Calculated properties

compound	symmetry	functional	calculated electronic band gap [eV]
tetragonal BaHf2As2	#139	r2SCAN+SOC	0.00